We ran DFT-HSE06 on the point defect Cd_Si in zinc-blende SiGe (space group #216) (an ordered alloy, charge -1, spin 1/2, about Cs symmetry, nucleus: Ge with 4 Si at 2.40 to 2.41 Å, 3.79 Å from the atom with the most spin, mean of 2 alike) (remark: sensitive to the k-mesh) and found that its net spin on the atom (in its Voronoi cell) is 0.034 electrons, its net s spin on the atom (in its PAW sphere) is 0.002 electrons, its net p spin on the atom (in its PAW sphere) is 0.019 electrons and its net d spin on the atom (in its PAW sphere) is 0.001 electrons.
We ran DFT-HSE06 on a nearest-neighbor Li_i–V_Ge pair in germanium (total magnetic moment 2 μB for q = -1 and 1 μB for q = -2) (remark: the spin is unsure; less sure for a partly filled level; depends on the cell's size; such values missed their lab check) and found that its emission width at 0 K (electron capture at charge -1) is 0.07 eV and its emission width at 0 K (hole capture at charge -2) is 0.05 eV.
We ran r²SCAN+rVV10 on the reaction Sn(tfac)4* → Sn vacancy + Sn(tfac)4(g) (tfac = trifluoroacetylacetonate) at a top Sn atom (originally bonded to 5 O and 1 F) on fluorinated rutile SnO2(110) surface with F coverage of 9.3 nm⁻² (cell area 1.29 nm²) (remark: not checked against measurements; a state may be metastable; crowded by its periodic images; sensitive to the slab's thickness; the last uptake includes an O atom's return to its site) and found that its desorption energy of the etch product is 2.49 eV.
When the V_Si defect at the 90° Shockley partial with C core in cubic silicon carbide (space group #216) (Burgers vector 1/6⟨112⟩, line along ⟨110⟩, glide plane (111), core structure: glide set, with the double-period reconstruction, one defect per 12.3 Å of line) is calculated with DFT-r2SCAN (remark: not checked against measurements; a neighbour fills the vacancy at the core or in the bulk), the transition level above the bulk valence band (+2/+1, at the core) is 0.58 eV and the transition level above the bulk valence band (+1/0, at the core) is 0.99 eV.
We ran DFT-r2SCAN on a Zn atom (bonded to 4 O and 1 H; to 4 O without the defect; 1.89 Å from the defect) at an O vacancy with one H 2.1 Å away (charge -1; as H on metal; the missing O was bonded to 1 Ga and 2 Zn; the metals nearest to the vacant site are Ga at 1.5 Å, Zn at 1.6 Å, Zn at 1.9 Å, Ga at 3.3 Å and Zn at 3.4 Å) in amorphous phase of In-Ga-Zn-O with 1:1:4 cation stoichiometry (remark: such values missed their lab check; a learned potential made the glass; it may ionize in a larger cell; metals trap two of the electrons, and in HSE06 such forms are almost never as stable as charge +1) and found that its quadrupole coupling C_Q of ⁶⁷Zn is 17.7 MHz and its field-gradient asymmetry η is 0.40.
When the reaction AlH2I* → AlH2* + I* on Al/Cu-terminated η2-CuAl(001) (axes b < c < a) is calculated with rev-vdW-DF2 (remark: this method puts whole depositions too far uphill), the reaction energy (each species adsorbed separately) is -0.13 eV.
When WO(CH3O)F3 + CH3OH → WO(CH3O)2F2 + HF (gas-phase protonolysis) is calculated with CCSD(T)//ωB97X-D3(BJ) (remark: the same calculation in ωB97M-V missed its lab check on transition metals' reaction enthalpies), the reaction enthalpy at 298 K is 3.6 kJ/mol.
When the surface reaction CH3CH(CH3)OH_ads → CH3CH(CH2)OH_ads + H_ads on Mo(110) with 2.9 × 10¹⁴ cm⁻² of preadsorbed (CH3)3CN (A = 1.75 nm²) is calculated with RPBE//rev-vdW-DF2 (remark: the reactant is unbound in this method, so this means little), the activation barrier from the adsorbed reactant is 1.12 eV.
We ran DFT-HSE06 on a nearest-neighbor H_i–Ti_Hf pair in ferroelectric orthorhombic hafnia (charge -3, spin 1, about C1 symmetry, nucleus: Hf with 7 O at 2.04 to 2.28 Å, 3.51 Å from the atom with the most spin) (remark: hardly checked against measurements for such a metal; the electron may be partly the host's own; the isotropic part lacks core polarization) and found that its principal ¹⁷⁷Hf hyperfine value (smallest in size) is 2.06 MHz, its principal ¹⁷⁷Hf hyperfine value (middle in size) is 2.25 MHz and its principal ¹⁷⁷Hf hyperfine value (largest in size) is 2.54 MHz.
When a Ga atom (bonded to 4 O; to 5 O without the defect; 3.94 Å from the defect) at an O vacancy (charge +2; the missing O was bonded to 3 In and 1 Ga; nearest metals Ga at 2.3 Å, In at 2.6 Å, In at 2.6 Å, In at 2.6 Å and Zn at 2.7 Å) in amorphous phase of In-Ga-Zn-O with 4:1:1 cation stoichiometry is calculated with DFT-r2SCAN (remark: not checked against measurements; a learned potential made the glass; without the cell's charged background, about 0.2 eV higher per unit of positive charge; with the core hole its sign may differ), the initial-state Ga 1s binding-energy shift (relative to its element's mean in the defect-free film) is 0.24 eV and the initial-state Ga 1s binding-energy shift (relative to the same atom without the defect) is 0.12 eV.
We ran r²SCAN+rVV10 on 2-atom iron cluster on an unsupported MoS2 monolayer with one out of 16 upper-layer S atoms missing (most stable cluster geometry obtained, surface reaction not included) (remark: this method missed its lab check; each separated part has a vacancy of its own; its magnetic state differs between methods) and found that its binding energy per atom against isolated adatoms (positive if bound) is -0.54 eV and its energy to detach one atom as an isolated adatom is -1.09 eV.
When the point defect Mo_Ga in beta-gallium(III) oxide (charge +1, spin 1, on the Ga site with 6 O at a mean 2.00 Å, about C1 symmetry, nucleus: Mo with 6 O at 1.94 to 2.11 Å, part of the defect and with the most spin) is calculated with DFT-HSE06, the net spin on the atom (in its Voronoi cell) is 1.624 electrons, the net s spin on the atom (in its PAW sphere) is 0.007 electrons, the net p spin on the atom (in its PAW sphere) is -0.001 electrons, the net d spin on the atom (in its PAW sphere) is 1.498 electrons and the net f spin on the atom (in its PAW sphere) is 0.002 electrons.
We ran DFT-PBEsol on Pt diffusion along the coincidence interface of Rh(111) with O-terminated α-quartz SiO2(0001) (matched at 13:4 surface cells, rotated by 13.9°, SiO2 strained by -1.5% and -1.5%) (remark: the same calculation in r2SCAN missed its lab check; an idealized interface) and found that its activation energy including any defect formation (along [-101]) is 2.66 eV, its activation energy including any defect formation (along [1-21]) is 2.66 eV, its activation energy in the easiest direction minus the bulk's is -1.32 eV and its activation energy in the easiest direction minus the bulk's, plus the segregation energy is -1.45 eV.
We ran one-shot HSE06 on r²SCAN+rVV10 orbitals and geometries on a free-standing (001) film of 6 cation layers cut from monoclinic (P21/c) ZrO2 (2×1 cell, bare, doped with 1 Ta for Zr and 1 N for O per 54 Å² cell, dopants in the outermost cation layer) (remark: not checked against measurements; the k-mesh can miss a band edge) and found that its ionisation energy (face near the dopants) is 8.13 eV, its ionisation energy (far face) is 8.39 eV, its electron affinity (face near the dopants) is 3.17 eV, its electron affinity (far face) is 3.43 eV and its calculated band gap (counting any surface states) is 4.96 eV.
When a free-standing 0.98 nm diameter [100] nanowire of PtSi (space group Pnma) (28 atoms per repeat, as Pt14Si14, 300 K, current along the wire) is calculated with PBEsol on rescaled r²SCAN geometries (remark: not checked against measurements; partly reconstructed from the ideal cut), the ballistic conductance (Fermi level shifted by -0.2 eV) is 4.08 G₀, the ballistic conductance (Fermi level shifted by -0.1 eV) is 3.71 G₀, the ballistic conductance (Fermi level shifted by +0.1 eV) is 3.15 G₀ and the ballistic conductance (Fermi level shifted by +0.2 eV) is 3.98 G₀.
We ran DFT-r2SCAN on an O atom (bonded to 2 Ga; 2.79 Å from the defect) at an O vacancy holding one H (charge -1; as H on metal; the missing O was bonded to 2 In, 1 Ga and 1 Zn; nearest metals In at 2.1 Å, Zn at 2.1 Å, Ga at 2.3 Å, In at 2.9 Å and Ga at 3.4 Å) in amorphous In-Ga-Zn oxide (In:Ga:Zn = 2:3:1) (remark: such values missed their lab check; a learned potential made the glass; it may ionize in a larger cell; metals trap two of the electrons, and in HSE06 such forms are almost never as stable as charge +1) and found that its quadrupole coupling C_Q of ¹⁷O is -4.78 MHz and its field-gradient asymmetry η is 0.87.
We ran DFT-HSE06 on a nearest-neighbor Mg_B–B_N pair in h-boron nitride (space group #194) (at the measured lattice, charge +2, spin 1/2, about Cs symmetry, nucleus: N with 3 B at 1.45 to 1.49 Å, 3.11 Å from the atom with the most spin, mean of 2 alike) and found that its principal ¹⁴N hyperfine value (smallest in size) is -0.32 MHz, its principal ¹⁴N hyperfine value (middle in size) is -0.56 MHz, its principal ¹⁴N hyperfine value (largest in size) is 3.79 MHz and its core-polarization part of the isotropic ¹⁴N hyperfine coupling is -1.30 MHz.
We ran harmonic transition-state theory on r²SCAN+rVV10//rev-vdW-DF2 on SiH3CH3* dissociation into SiH2CH3* and H* on the Si-terminated (112) surface of tetragonal MoSi2 with 8.1 preadsorbed Cl atoms per nm² (A = 1.24 nm²) (remark: the same calculation in rev-vdW-DF2 missed its lab check on clean surfaces' barriers; the surface itself rearranges; the layer has a lower arrangement that the search missed; the layer rearranges into a higher form than its reference, and a lower one may exist; may include a further rebuilding of the surface) and found that its log10 of the forward rate constant in s⁻¹ (200 °C) is -4.4, its log10 of the forward rate constant in s⁻¹ (300 °C) is -1.6 and its log10 of the forward rate constant in s⁻¹ (400 °C) is 0.5.
When MgZnO2 (Pmc21) with 12.5% of the Mg sites occupied by Al (2.6×10²¹ cm⁻³) (ordered alloy, neutral dopants in a periodic supercell, undoped r2SCAN lattice parameters, without SOC) is calculated with LAK on r²SCAN geometries (remark: the same calculation in HSE06 missed its lab check), the calculated change in the band gap (undoped host with as many electrons in jellium) is -0.029 eV, the rise of the absorption edge (undoped host with as many electrons in jellium) is 1.556 eV, the optical effective mass (undoped host with as many electrons in jellium) is 0.595 m_e and the unscreened plasma energy (undoped host with as many electrons in jellium) is 2.48 eV.
We ran DFT-HSE06 on interstitial oxygen near the interface between SiO2 and Si(001) (0.4 Å into the Si from interface 1, bonded to 2 Si at charge +2, bonded to 2 Si at charge -2) (remark: one site in one model; its rebonding leaves an atom further out short of a bond; this method missed its lab check) and found that its isotropic Si-29 hyperfine coupling of the atom with the most spin (charge state -1) is -293.8 MHz.
We ran PBEsol + non-self-consistent spin-orbit coupling on rescaled r²SCAN geometries on a free-standing 1.75 nm thick (100) film of CoSi (space group P213) (32 atomic layers, both faces Co/Si-terminated and cut 0.87 Å above the next Co/Si layer, with 5.2 F atoms/nm² adsorbed in an ordered layer on the top face) (remark: functionals differ widely on its moments) and found that its density of states at the Fermi level (per atom of the conductor) is 0.480 states/(eV atom).
We ran DD-r²SCAN on Bi on Zn's site in wurtzite ZnO (space group P63mc) (net spin 1 μB at charge +2 and 0 μB at charge +1) (remark: such values missed their lab check) and found that its vertical emission energy if radiative (electron capture at charge +2) is 1.78 eV, its vertical photoionization energy (electron release from charge +1) is 3.25 eV, its vertical emission energy if radiative (hole capture at charge +1) is 0.10 eV and its vertical photoionization energy (hole release from charge +2) is 1.57 eV.
When an ordered monolayer of the alkene C8H8 (Si-H* + R-CH=CH2 → Si-CH2CH2R*, R = phenyl) on hydrogen-terminated silicon (110) surface with a single hydrogen atom on every outermost silicon atom is calculated with optB88-vdW on rev-vdW-DF2 geometries (remark: this kind of calculation missed its lab check), the packing density with the lowest energy per molecule (out of 3.19 and 4.79) is 4.79 molecules/nm².
We ran PBE0-D3(BJ)/SMD//B3LYP-D4 on the aqueous cleavage of the Ge-O bond of Ge(OGeH3)2(OH)-OGeH3 (a cluster model of GeO2) by HCl (3 further explicit waters, etchant at 1 mol/L, its parts already together, associative path) (remark: this method missed its lab check) and found that its Gibbs energy barrier at 25 °C (largest rise from the reactants or any minimum reached first) is 30.1 kJ/mol and its log10 of the Eyring rate per bond in s⁻¹ (25 °C, 1 mol/L of preassociated etchant) is 7.5.